DFT results

tetragonal BiAlNi₂Zr₂ (I-42d, #122) by DFT-r2SCAN -> longitudinal piezoelectric e constant maximised over direction 0.05 C m⁻², effective d33 along the optimum direction 0.4 pC/N, largest piezoelectric shear constant d 0.9 pC/N, abs(dh) 0.0 pC/N, maximum longitudinal g coefficient 1.6 mV m/N, highest thickness coupling coefficient k_t² 0.0 %
InAsO4 (Cmcm) by DFT-r2SCAN -> Fröhlich polaron constant α of conduction electrons 1.68, binding energy of the electron polaron 93 meV, polaron-renormalized electron effective mass 0.42 m_0, αh 4.18, hole-polaron binding energy Eb 244 meV, average ħω_LO 54 meV
trigonal Zn₂Ag₂Ba₃P₄ (P-3m1, #164) by r²SCAN+rVV10 -> V/N 24 Å³ per atom
orthorhombic Ca₅As₄ (Cmce, #64), at 600 K by r²SCAN+rVV10 -> third- to second-order force ratio F3/F2 in percent at classical thermal displacements 27, percent of heat-carrying phonon scattering due to four-phonon processes 10, coherences' conductivity κC as a percentage of total lattice thermal conductivity 31
cubic carnegieite AlNaSiO₄, free holes by HSE06+SOC (remark: The holes are so heavy that they may hop rather than move in bands, which the calculation assumes) -> absolute Seebeck coefficient S(T = 600 K) at doping level N = 1e+18 cm⁻³ 872 μV/K, absolute Seebeck coefficient S(T = 600 K) at doping level N = 1e+19 cm⁻³ 673 μV/K, absolute Seebeck coefficient S(T = 600 K) at doping level N = 1e+20 cm⁻³ 474 μV/K, absolute Seebeck coefficient S(T = 600 K) at doping level N = 1e+21 cm⁻³ 275 μV/K
monoclinic CrMn₅O₈ (C2/m, #12) by r²SCAN+U -> √⟨u_a²⟩ of Mn at 298 K 0.073 Å, r.m.s. amplitude of vibration of manganese parallel to the b axis at 298 K 0.069 Å, Mn c-axis RMS displacement at 298 K 0.071 Å, √⟨u_a²⟩ of Cr at 298 K 0.061 Å, r.m.s. amplitude of vibration of chromium parallel to the b axis at 298 K 0.066 Å, Cr c-axis RMS displacement at 298 K 0.061 Å
BaLaMgSbO6 (F-43m), holes by r²SCAN+SOC -> maximum S²σ/τ at 300 K 34 ×10¹⁰ W/(m K² s), maximum S²σ/τ at 600 K 56 ×10¹⁰ W/(m K² s), maximum S²σ/τ at 900 K 67 ×10¹⁰ W/(m K² s)
triclinic BaCr₂P₄O₁₄ (P-1, #2) by r²SCAN+U -> minimum phosphorus–oxygen bond distance d_min 1.50 Å, minimum chromium–oxygen bond distance d_min 1.95 Å, minimum barium–oxygen bond distance d_min 2.76 Å
cubic palladium diselenide (Pa-3, #205), at 300 K by DFT-r2SCAN -> upper cut-off frequency enclosing 50% of the integrated spectral thermal conductivity κ(ω) 58 cm-1, upper cut-off frequency enclosing 90% of the integrated spectral thermal conductivity κ(ω) 114 cm-1
ScSeS (C2/m) by DFT-r2SCAN -> Sc root mean square displacement (1D RMSD) at 0 K 0.048 Å, Se root mean square displacement (1D RMSD) at 0 K 0.046 Å, S root mean square displacement (1D RMSD) at 0 K 0.051 Å
trigonal Ca₂SrAs₂ (P-3m1, #164) by r²SCAN and r²SCAN+rVV10 -> clamped-ion dielectric permittivity ε(∞) 6.45, ε0 − ε∞ 6.36, refractive index 2.54, refractive index anisotropy (Δn) 0.081, sub-bandgap reflectance 0.189, electronic contribution to the polarizability 23.2 Å³ per formula unit
orthorhombic indium gallium zinc oxide (Cmcm, #63), electron transport by r²SCAN+SOC -> absolute Seebeck coefficient S(T = 900 K) at doping level N = 1e+18 cm⁻³ -445 μV/K, absolute Seebeck coefficient S(T = 900 K) at doping level N = 1e+19 cm⁻³ -252 μV/K, absolute Seebeck coefficient S(T = 900 K) at doping level N = 1e+20 cm⁻³ -95 μV/K